When MgCd2HgTe4 [I-42m] is calculated with PET-OMAD-S (machine-learned potential), the elastic constant C44 is 16.19 GPa, the Poisson's ratio (Hill average) is 0.369, the longitudinal speed of sound in a polycrystal is 3.002 km/s, the transverse speed of sound in a polycrystal is 1.369 km/s and the elastic Debye temperature is 141.6 K.
We ran optB88-vdW on Ru2GaAl [Fm-3m] and found that its volume is 13.7 Å³ per atom.